Computed values

Task: estimate the LDA result for MgAlGaSe$_2$Te$_2$ in C2, no. 5.
Answer: m$_e$* 0.30 m_e

Q: What does MACE-MPA-0 (machine-learned potential) give for LiFeN in Pmn2$_1$, no. 31?
A: The K$_0$ is 68 GPa.

Task: estimate the BEEF-vdW result for a (10-10) slab of Sc$_3$AgIn$_2$ in P-3m1, no. 164 (8.5 Å slab).
Answer: N(E) within ~0.2 eV of E$_F$ 1.135 states/eV per atom

Q: What does r2SCAN+D3(BJ) give for the (100) surface of BaMgBiH in P4/nmm (7.1 Å film)?
A: The IP is 3.51 eV.

Q: What does PBEsol+D3(BJ) give for a (001) slab of CdGa$_2$GeO$_6$ in C2/c, no. 15 (10.5 Å slab)?
A: The E$_{vac}$ − E$_{CBM}$ is 5.45 eV.

Task: estimate the MS-B86bl result for a Pt atom occupying a vanadium lattice site (Pt$_{V}$) in YVO$_4$ (yttrium vanadate) in I4$_1$/amd, no. 141 (x_Pt = 25%).
Answer: M$_{tot}$ per cell 1 μB and max. atomic spin moment m$_s$ 0.442 μB

Task: estimate the HSE06 result for a (100) slab of VIr$_5$ in Cmmm, no. 65 (3.8 Å slab) (remark: doubtful: it includes the strain energy of another functional's geometry).
Answer: surface energy σ 3.45 J m-2

Q: What does r2SCAN give for a neutral Ga-on-Si antisite (site 3 of 3) in Sr2Pt3GaSi4 in P-4m2 (30-atom cell)?
A: The avg. 1NN radial relaxation around the defect (+ outward, − inward) is 0.153 Å and the maximum host-atom displacement is 0.268 Å.